Task: estimate the MS2 result for K₃Na₃Cd₃Sn₂PbS₁₂ (C2).
Answer: electron effective mass m* 0.50 m₀

Q: What does HSE06+D3(BJ) give for GdSI (Pmmn) (remark: doubtful)?
A: The electron effective mass m* is 0.70 m₀.